Calculated properties

Within GGA-PBEsol, Al4PtSi [P4/mmm] is found to have a formation energy of -0.46 eV/atom. Within r2SCAN+SOC, ZnZrTi2 [P4mm] is found to have a formation energy of -0.12 eV/atom. WTi2VC4 [Pmm2] was studied in GGA-PBEsol, where its formation energy equals -0.16 eV/atom. Ti3W5 [Pm] was studied in SG4 (remark: doubtful: it includes the strain energy of another functional's geometry), where its formation energy equals 0.06 eV/atom. InY2CaO [P4/mmm] was studied in SevenNet-0 (machine-learned potential), where its formation energy equals -1.49 eV/atom. Au3YP [P4mm] was studied in HSE06 (remark: doubtful: it includes the strain energy of another functional's geometry), where its formation energy equals -0.55 eV/atom. PtPdCd2H8 [C2/m] was studied in HSE06, where its formation energy equals 0.03 eV/atom. Within WC, Al2Ga4Sb3As3 [P-4m2] (remark: doubtful: it includes the strain energy of another functional's geometry) is found to have a formation energy of -0.21 eV/atom. Within r2SCAN+D3(BJ), YLiTeSe [R3m] is found to have a formation energy of -1.76 eV/atom. Zr3Te4 [R-3m] was studied in PET-OMat-S (machine-learned potential) (remark: doubtful: it includes the strain energy of another functional's geometry), where its formation energy equals -0.69 eV/atom. Cu2Al2Se3Te [C2] was studied in LDA, where its formation energy equals -0.53 eV/atom. Within PBEsol+D3, PbK2GeBr6 [R3] (remark: doubtful: it includes the strain energy of another functional's geometry) is found to have a formation energy of -1.35 eV/atom. Within rVV10, Pb2Sb2STe4 [R3m] is found to have a formation energy of -0.24 eV/atom. NbSiP [P4/nmm] was studied in MS1, where its formation energy equals -0.59 eV/atom. Al2CTe [I-42d] was studied in rSCAN (remark: doubtful: it includes the strain energy of another functional's geometry), where its formation energy equals -0.30 eV/atom. SnPdRh2 [I4/mmm] was studied in HSE06 (remark: doubtful: it includes the strain energy of another functional's geometry), where its formation energy equals -0.43 eV/atom. GeTiO4 [C222_1] was studied in HSE06, where its formation energy equals -2.42 eV/atom. Within HSE06, HfTi2C3 [P3m1] is found to have a formation energy of -0.30 eV/atom. Mg3Sc2Au2Zn [P-4m2] was studied in HSE06, where its formation energy equals -0.50 eV/atom. Be2CdHgSe4 [I-4] was studied in HSE06, where its formation energy equals -0.71 eV/atom. Cd2BaO3 [P-3m1] was studied in r²SCAN, where its formation energy equals -1.70 eV/atom. Within r²SCAN, GaTa2C [R-3m] is found to have a formation energy of -0.49 eV/atom. Au4Ca4BiSb3 [P-43m] was studied in r²SCAN, where its formation energy equals -0.89 eV/atom. Within optB88-vdW, MoSn2S3Te3 [P3m1] is found to have a formation energy of -0.21 eV/atom.